r2SCAN+U gives BaCrSi4O10 (P4/ncc) a vibrational free energy F_vib at T = 50 K of 90 meV atom⁻¹, a vibrational free energy F_vib at T = 100 K of 88 meV atom⁻¹, a vibrational free energy F_vib at T = 200 K of 79 meV atom⁻¹, a vibrational free energy F_vib at T = 298 K of 64 meV atom⁻¹, a vibrational free energy F_vib at T = 600 K of -16 meV atom⁻¹ and a vibrational free energy F_vib at T = 1000 K of -172 meV atom⁻¹.
r2SCAN gives HoWO4Cl (C2/m) a vibrational free energy F_vib at T = 50 K of 61 meV atom⁻¹, a vibrational free energy F_vib at T = 100 K of 58 meV atom⁻¹, a vibrational free energy F_vib at T = 200 K of 44 meV atom⁻¹, a vibrational free energy F_vib at T = 298 K of 21 meV atom⁻¹, a vibrational free energy F_vib at T = 600 K of -85 meV atom⁻¹ and a vibrational free energy F_vib at T = 1000 K of -281 meV atom⁻¹.
r2SCAN predicts that Cu3Si (I4/mmm) has a vibrational free energy F_vib at T = 50 K of 34 meV atom⁻¹, a vibrational free energy F_vib at T = 100 K of 31 meV atom⁻¹, a vibrational free energy F_vib at T = 200 K of 15 meV atom⁻¹, a vibrational free energy F_vib at T = 298 K of -11 meV atom⁻¹, a vibrational free energy F_vib at T = 600 K of -136 meV atom⁻¹ and a vibrational free energy F_vib at T = 1000 K of -359 meV atom⁻¹.
r2SCAN predicts that pyrite-type SiN2 has a vibrational free energy F_vib at T = 50 K of 124 meV atom⁻¹, a vibrational free energy F_vib at T = 100 K of 124 meV atom⁻¹, a vibrational free energy F_vib at T = 200 K of 123 meV atom⁻¹, a vibrational free energy F_vib at T = 298 K of 119 meV atom⁻¹, a vibrational free energy F_vib at T = 600 K of 83 meV atom⁻¹ and a vibrational free energy F_vib at T = 1000 K of -13 meV atom⁻¹.
r2SCAN gives Li6Sr3Ta2O11 (Pmma) a vibrational free energy F_vib at T = 50 K of 65 meV atom⁻¹, a vibrational free energy F_vib at T = 100 K of 64 meV atom⁻¹, a vibrational free energy F_vib at T = 200 K of 56 meV atom⁻¹, a vibrational free energy F_vib at T = 298 K of 40 meV atom⁻¹, a vibrational free energy F_vib at T = 600 K of -46 meV atom⁻¹ and a vibrational free energy F_vib at T = 1000 K of -214 meV atom⁻¹.
r2SCAN gives La3CuGeS7 (P6_3) a vibrational free energy F_vib at T = 50 K of 36 meV atom⁻¹, a vibrational free energy F_vib at T = 100 K of 32 meV atom⁻¹, a vibrational free energy F_vib at T = 200 K of 15 meV atom⁻¹, a vibrational free energy F_vib at T = 298 K of -13 meV atom⁻¹, a vibrational free energy F_vib at T = 600 K of -139 meV atom⁻¹ and a vibrational free energy F_vib at T = 1000 K of -366 meV atom⁻¹.
r2SCAN predicts that Y3BiRu4O14 (R-3m) has a vibrational free energy F_vib at T = 50 K of 63 meV atom⁻¹, a vibrational free energy F_vib at T = 100 K of 62 meV atom⁻¹, a vibrational free energy F_vib at T = 200 K of 53 meV atom⁻¹, a vibrational free energy F_vib at T = 298 K of 36 meV atom⁻¹, a vibrational free energy F_vib at T = 600 K of -52 meV atom⁻¹ and a vibrational free energy F_vib at T = 1000 K of -224 meV atom⁻¹.
r2SCAN gives Cu6MnTaSe8 (F-43m) a vibrational free energy F_vib at T = 50 K of 28 meV atom⁻¹, a vibrational free energy F_vib at T = 100 K of 23 meV atom⁻¹, a vibrational free energy F_vib at T = 200 K of 1 meV atom⁻¹, a vibrational free energy F_vib at T = 298 K of -32 meV atom⁻¹, a vibrational free energy F_vib at T = 600 K of -176 meV atom⁻¹ and a vibrational free energy F_vib at T = 1000 K of -427 meV atom⁻¹.
r2SCAN gives Zn3Ti2O7 (Cmc2_1) a vibrational free energy F_vib at T = 50 K of 63 meV atom⁻¹, a vibrational free energy F_vib at T = 100 K of 61 meV atom⁻¹, a vibrational free energy F_vib at T = 200 K of 52 meV atom⁻¹, a vibrational free energy F_vib at T = 298 K of 35 meV atom⁻¹, a vibrational free energy F_vib at T = 600 K of -54 meV atom⁻¹ and a vibrational free energy F_vib at T = 1000 K of -228 meV atom⁻¹.
r2SCAN+rVV10 gives TaSe3 (P2_1/m) a vibrational free energy F_vib at T = 50 K of 29 meV atom⁻¹, a vibrational free energy F_vib at T = 100 K of 25 meV atom⁻¹, a vibrational free energy F_vib at T = 200 K of 6 meV atom⁻¹, a vibrational free energy F_vib at T = 298 K of -25 meV atom⁻¹, a vibrational free energy F_vib at T = 600 K of -161 meV atom⁻¹ and a vibrational free energy F_vib at T = 1000 K of -401 meV atom⁻¹.
r2SCAN+rVV10 gives InPSe3S (P1) a vibrational free energy F_vib at T = 50 K of 35 meV atom⁻¹, a vibrational free energy F_vib at T = 100 K of 29 meV atom⁻¹, a vibrational free energy F_vib at T = 200 K of 8 meV atom⁻¹, a vibrational free energy F_vib at T = 298 K of -24 meV atom⁻¹, a vibrational free energy F_vib at T = 600 K of -163 meV atom⁻¹ and a vibrational free energy F_vib at T = 1000 K of -406 meV atom⁻¹.
r2SCAN predicts that MgHfRh2 (Fm-3m) has a vibrational free energy F_vib at T = 50 K of 33 meV atom⁻¹, a vibrational free energy F_vib at T = 100 K of 30 meV atom⁻¹, a vibrational free energy F_vib at T = 200 K of 14 meV atom⁻¹, a vibrational free energy F_vib at T = 298 K of -14 meV atom⁻¹, a vibrational free energy F_vib at T = 600 K of -141 meV atom⁻¹ and a vibrational free energy F_vib at T = 1000 K of -368 meV atom⁻¹.
r2SCAN gives Na2CrO4 (Cmcm) a vibrational free energy F_vib at T = 50 K of 66 meV atom⁻¹, a vibrational free energy F_vib at T = 100 K of 64 meV atom⁻¹, a vibrational free energy F_vib at T = 200 K of 51 meV atom⁻¹, a vibrational free energy F_vib at T = 298 K of 29 meV atom⁻¹, a vibrational free energy F_vib at T = 600 K of -71 meV atom⁻¹ and a vibrational free energy F_vib at T = 1000 K of -259 meV atom⁻¹.
r2SCAN+rVV10 predicts that CsBrF (I4/mmm) has a vibrational free energy F_vib at T = 50 K of 20 meV atom⁻¹, a vibrational free energy F_vib at T = 100 K of 12 meV atom⁻¹, a vibrational free energy F_vib at T = 200 K of -18 meV atom⁻¹, a vibrational free energy F_vib at T = 298 K of -59 meV atom⁻¹, a vibrational free energy F_vib at T = 600 K of -230 meV atom⁻¹ and a vibrational free energy F_vib at T = 1000 K of -515 meV atom⁻¹.
r2SCAN predicts that SnNbS2 (P6_3/mmc) has a vibrational free energy F_vib at T = 50 K of 40 meV atom⁻¹, a vibrational free energy F_vib at T = 100 K of 36 meV atom⁻¹, a vibrational free energy F_vib at T = 200 K of 18 meV atom⁻¹, a vibrational free energy F_vib at T = 298 K of -9 meV atom⁻¹, a vibrational free energy F_vib at T = 600 K of -133 meV atom⁻¹ and a vibrational free energy F_vib at T = 1000 K of -356 meV atom⁻¹.
r2SCAN+U gives Ba2V3O9 (P21) a vibrational free energy F_vib at T = 50 K of 68 meV atom⁻¹, a vibrational free energy F_vib at T = 100 K of 65 meV atom⁻¹, a vibrational free energy F_vib at T = 200 K of 53 meV atom⁻¹, a vibrational free energy F_vib at T = 298 K of 34 meV atom⁻¹, a vibrational free energy F_vib at T = 600 K of -62 meV atom⁻¹ and a vibrational free energy F_vib at T = 1000 K of -244 meV atom⁻¹.